When a neutral Zr vacancy (site 1 of 2) in Zr6GaAl (P-6m2) (24-atom cell) is calculated with PBEsol, the density of states within about 0.4 eV of the Fermi energy is 0.955 states/eV per atom.
We ran HSE06 on AlInPSb (P3m1) and found that its cell volume per atom is 27.3 Å³/atom.
When a neutral Ir_Ga center (12-fold site) in intermetallic ZrIrGa₅ (P4/mmm) (periodic cell with 28 atoms) is calculated with PBEsol, the density of states within about 0.4 eV of the Fermi energy is 0.299 states/eV per atom.
When a neutral Rh vacancy in a sheet of Nb2RhS6 (45-atom cell) is calculated with LDA, the work function φ is 6.18 eV.
We ran PBEsol on Ca2MgSe3 (Immm) and found that its calculated largest gap near EF is 2.131 eV and its calculated energy gap between occupied and unoccupied states is 2.131 eV.
When intermetallic MoCr (Fd-3m) is calculated with PET-OMat-S (machine-learned potential), the cell volume per atom is 13.8 Å³/atom.
We ran LDA on an intermetallic Nb₅Pd₄Au(110) slab (P4/mmm) (slab thickness = 5.9 Å) and found that its work function φ is 4.25 eV.
We ran r2SCAN on CoPdAu2Sn4 (C2/m) and found that its a is 12.96 Å, its cell length b is 4.154 Å, its unit cell dimension c is 7.234 Å, its density ρ is 10.58 g/cm³, its mean nearest-neighbor separation is 2.645 Å and its angle between the a and c axes of the conventional cell is 123.5 degrees.